crystal & case & theory & remark & result \\
\hline
CH3CH(CH3)OH on Ru(0001) precovered with C8H12 (1,5-cyclooctadiene) at 1.3 per nm² & 1.59 nm² cell, cod: 1,5-cyclooctadiene & r2SCAN+rVV10//rev-vdW-DF2 & the same calculation in rev-vdW-DF2 missed its lab check on clean surfaces & adsorption energy (negative if bound) -0.92 eV \\
NiCp2 adsorbed on Si(111), with one H on each top Si atom & adsorbed without dissociation, 0.87/nm² & rev-vdW-DF2//r2SCAN+rVV10 & not checked against measurements & adsorption energy (negative if bound) -0.37 eV \\
N2H4 adsorbed on Mo(110) precovered with 2.7 N(CH3)2 per nm² & 1.12 nm² cell & rev-vdW-DF2 & this method missed its lab check on clean surfaces & adsorption energy (negative if bound) -1.36 eV; change in adsorption energy from the clean surface (positive if weaker) 0.38 eV \\
SiHCl3 adsorbed on Si-terminated CoSi2(111) precovered with 6.3 CH2CHCH2 per nm² & 1.12 nm² cell & optB88-vdW//rev-vdW-DF2 & the same calculation in rev-vdW-DF2 missed its lab check on clean surfaces; the surface itself rearranges; the search may have missed a lower arrangement of the layer & adsorption energy (negative if bound) -0.59 eV; change in adsorption energy from the clean surface (positive if weaker) -0.09 eV \\
Si2H6 adsorbed on Ru/Si-terminated CsCl-type RuSi(110) precovered with 14.4 Si per nm² & 0.97 nm² cell & RPBE//rev-vdW-DF2 & the same calculation in rev-vdW-DF2 missed its lab check on clean surfaces & adsorption energy (negative if bound) 0.20 eV \\
Sc(Me-amd)Cp2 adsorbed on Al/Sc-terminated Al3Sc(111) precovered with 2.0 Me-amd per nm² & 2.03 nm² cell, Me-amd: N,N'-dimethylacetamidinate & rev-vdW-DF2 & this method missed its lab check on clean surfaces & adsorption energy (negative if bound) -0.84 eV \\
Ru(EtCp)2 adsorbed on Al-terminated RuAl(100) precovered with 6.2 CH3 per nm² & 1.61 nm² cell & r2SCAN+rVV10//rev-vdW-DF2 & the same calculation in rev-vdW-DF2 missed its lab check on clean surfaces & adsorption energy (negative if bound) -0.97 eV \\
SiMe3(NMe2) adsorbed on AlN(0001), with OH on three in four of the top Al atoms and H2O on the rest & coverage 1.00 per nm², intact & r2SCAN+rVV10 & not checked against measurements; the slab has an unscreened polarization field; the surface is metastable, as it has a lower form & adsorption energy (negative if bound) -0.70 eV \\
N2H4 on the hfac-covered Rh(211) surface (1.7 hfac nm⁻²) & 1.78 nm² cell, hfac: hexafluoroacetylacetonate & optB88-vdW//rev-vdW-DF2 & the same calculation in rev-vdW-DF2 missed its lab check on clean surfaces; the layer rearranges into a higher form than its reference, and a lower one may exist; the layer has a lower arrangement that the search missed; the search may have missed a lower arrangement of the layer & adsorption energy (negative if bound) -2.41 eV \\
Ti(CH3)2Cp2 adsorbed on Si/Ti-terminated Ti5Si3(0001) & - & RPBE//rev-vdW-DF2 & the same calculation in rev-vdW-DF2 missed its lab check; the program warned about an electronic state & adsorption energy (negative if bound) -0.14 eV; formation energy (against Ti(s), CH4(g) and H2(g)) 13.18 eV \\
CF3C(OH)=CHC(O)CF3 adsorbed on the bare GaN(10-10) surface & adsorbed without dissociation, 1.01/nm² & RPBE-D3//r2SCAN+rVV10 & not checked against measurements; at best metastable, as a reacted form is lower in r2SCAN+rVV10 & adsorption energy (negative if bound) -1.99 eV \\
adsorbed SiH3Cl on tetragonal WSi2(112) (Si termination, 8.0 Cl/nm² preadsorbed) & slab cell with a surface area of 1.24 nm² & r2SCAN+rVV10//rev-vdW-DF2 & the same calculation in rev-vdW-DF2 missed its lab check on clean surfaces; the surface itself rearranges; the layer has a lower arrangement that the search missed; may include a further rebuilding of the surface & adsorption energy (negative if bound) -0.44 eV; change in adsorption energy from the clean surface (positive if weaker) -0.09 eV \\
InMe3 adsorbed on fluorinated wurtzite ZnO(0001), with 5.6 bridging F per nm² & adsorbed without dissociation, 0.92/nm² & ωB97M-V//r2SCAN+rVV10 & not checked against measurements; the slab has an unscreened polarization field; at best metastable, as a reacted form is lower in r2SCAN+rVV10; a bond of the surface opens & adsorption energy (negative if bound) -1.34 eV \\
Ir(MeCp)(cod) adsorbed on Ir(211) precovered with 5.5 H per nm² & 1.82 nm² cell, cod: 1,5-cyclooctadiene & r2SCAN+rVV10//rev-vdW-DF2 & the same calculation in rev-vdW-DF2 missed its lab check on clean surfaces; an adsorbate's ring lies on the surface, and has nearly left its metal & adsorption energy (negative if bound) -3.71 eV \\
Ta(NMe2)5 adsorbed on hydroxylated monoclinic HfO2(001), with 7.6 bridging OH per nm² & adsorbed without dissociation, 0.95/nm² & r2SCAN+rVV10 & not checked against measurements & adsorption energy (negative if bound) -1.21 eV \\
BCl3 on the fluorinated (001) surface of monoclinic ZrO2 carrying 7.5 bridging F atoms per nm² & adsorbed without dissociation, 0.93/nm² & rev-vdW-DF2//r2SCAN+rVV10 & not checked against measurements; partly dissociated, with a bond stretched by over 18% & adsorption energy (negative if bound) -1.10 eV \\